Q: What does HSE06 hybrid DFT give for the thallium beryllium manganese sulfide TlBeMnS3 in Cmcm, no. 63?
A: The calculated direct gap E_g^dir is 1.17 eV and the calculated band gap in the presence of spin-orbit coupling is 0.69 eV.

Q: What does r2SCAN meta-GGA give for Sc7Al3 in Immm?
A: The stiffness coefficient c44 is 23.2 GPa, the stiffness coefficient c55 is 50.2 GPa and the stiffness coefficient c66 is 54.8 GPa.

Task: estimate the r2SCAN meta-GGA result for Sc5ZrAu6 in Immm.
Answer: net magnetization 0.00 μB/atom

Q: What does r2SCAN meta-GGA give for Ba8PdAu2 in C2/m?
A: The E_f is -0.42 eV atom⁻¹.